Computed values

## CCl3F3Si in C2/m, at 6 GPa
optB88-vdW results
remark: without LO-TO splitting
highest-frequency Γ mode without LO–TO splitting: 1181 cm^-1

## InLaAu$_{2}$Zn$_{2}$ in C2/m
DFT-PBEsol results
remark: doubtful: it relaxed to a cell whose proportions differ from the given one's by over 8%; without LO-TO splitting
highest-frequency Γ mode without LO–TO splitting: 173 cm^-1